Calculated properties

[r2SCAN+rVV10] bare Mo(110), inhibitor layer of phenylphosphonic acid (bound by PhPO3H2 → PC6H6O3* + ½ H2), 1.54 nm² cell, 0.7 molecules per nm²: fraction of surface area covered by the molecules' vdW spheres = 0.30, widest opening diameter = 7.5 angstrom, mean molecular height above the surface, measured to the topmost atom = 4.6 angstrom